Simulation summary

an extra H atom in amorphous Ta50Si20N30, mean over cells, no tunneling | RPBE + harmonic transition-state theory on rescaled r2SCAN geometries and vibrations (remark: not checked against measurements; for H in metallic glasses such barriers are mostly above the measured ones; a learned potential made the glass; may be off by several orders of magnitude) | log₁₀(D/m² s⁻¹) at 25 °C: -22.6 | log₁₀(D/m² s⁻¹) at 100 °C: -19.3 | log₁₀(D/m² s⁻¹) at 400 °C: -13.4
the reaction HCHO* → CH2* + O* on Mo(110) precovered with 8.9 Cl per nm², 1.12 nm² cell | harmonic transition-state theory on optB88-vdW//rev-vdW-DF2 (remark: the same calculation in rev-vdW-DF2 missed its lab check on clean surfaces' barriers; the layer rearranges into a higher form than its reference, and a lower one may exist; any barrier to entering the layer is left out) | log10 of the reactive sticking coefficient at 300 °C, neglecting site blocking by the layer: -4.0
rock-salt MgO, Na at the Mg position paired with Ti at the Mg position (NaMg–TiMg), charge 0, spin 1/2, about Cs symmetry, nucleus: Mg with 6 O at 2.08 to 2.13 Å, 2.98 Å from the atom with the most spin, mean of 2 alike | DD-PBE0 on HSE06 geometries (remark: the isotropic part lacks core polarization) | isotropic part of the ²⁵Mg hyperfine tensor: -0.36 MHz | ²⁵Mg axial hyperfine parameter b (A∥ = a + 2b): -0.16 MHz
adsorbed PtF6 on Pt(111) | RPBE//rev-vdW-DF2 (remark: the same calculation in rev-vdW-DF2 missed its lab check) | E_ads (negative if bound): -2.19 eV | formation energy referenced to solid Pt and gas-phase HF and H2: 6.38 eV
near-interfacial Ti_Si defect with H incorporated in Si4O5N2-on-Si(001), 3.1 Å from interface 1 on the Si side | HSE (remark: one site in one model; shallow levels aren't counted; the passivant doesn't stay bonded at the defect; includes a wider rearrangement of the stack) | most stable defect charge state with the Fermi energy at the top of the silicon valence band: 1 e | thermodynamically stable charge state for EF at the Si CBM: -1 e
Al on In's site near the interface of amorphous Al2O3 on amorphous In3GaZn2O8, 0.1 Å into the amorphous Al2O3 from interface 1, at a site bonded to 5 O | r²SCAN (remark: one site in one model; one charge is only metastable; the glass itself may hold the carrier; the same calculation in HSE06 missed its lab check) | (+1/0) charge transition level above the VBM of amorphous In3GaZn2O8: 0.01 eV
otherwise H-covered Si(110), reaction BCl3(g) → BCl2* + Cl* (dissociative adsorption) at two top atoms that face each other across a trough (bare Si and bare Si), 1.25 nm² cell | HSE06-D3(BJ)//r2SCAN+rVV10 (remark: not checked against measurements) | overall reaction energy, from the separated reactants to the product: -2.46 eV
Ga vacancy near the interface of SiO2 on polar GaN, 6.0 Å into the GaN from interface 1 (Ga-face (0001) GaN against SiO2), site bonded to 4 N | HISS (remark: one site in one model; shallow levels aren't counted; the defect moves or rebonds away from this site) | thermodynamically stable charge state for EF at the GaN valence band maximum: 4 e | charge state with the lowest formation energy for EF at the CBM of GaN: -3 e
a 4-atom Bi cluster on bare CoSi2(111), ending in a Si-Co-Si trilayer, unreacted with the surface | RPBE (remark: the same calculation in r2SCAN+rVV10 missed its lab check; a larger cell may hold a lower, longer shape) | flat-lying to heaped or upright conversion energy: 0.94 eV
hexagonal La2O3, Al at the La position paired with N at the O position (AlLa–NO), charge -1, at a 4-fold site of O, C1 but nearly Cs symmetry, local vibrational mode: the 4th highest of 4, mainly a stretch of O-Al | r²SCAN (remark: its lab check passed, but had no case like this; may lie within the host's longitudinal optical band) | harmonic ¹⁴N → ¹⁵N isotope shift for the defect N atom: -0.6 cm⁻¹ | ¹⁶O → ¹⁸O isotope shift of the harmonic frequency for an O atom 1.84 Å from the defect Al atom: -9.7 cm⁻¹
amorphous Ga2O3 (a-Ga2O3), O atom (bonded to 3 Ga; 3.39 Å from the defect) at interstitial H (charge +1; as a hydroxyl; nearest metals Ga at 2.5 Å, Ga at 2.5 Å, Ga at 2.7 Å, Ga at 2.9 Å and Ga at 3.1 Å) | r²SCAN (remark: such values missed their lab check; a learned potential made the glass) | ¹⁷O C_Q: 5.69 MHz | η (EFG): 0.43
an O vacancy with added N near the interface of amorphous SiO2 on β-Ga2O3(-201), 1.0 Å into the β-Ga2O3 from interface 1 | HSE (remark: one site in one model; this method missed its lab check) | isotropic N-14 hyperfine coupling constant of the atom with the largest spin density, charge state +2: 29.6 MHz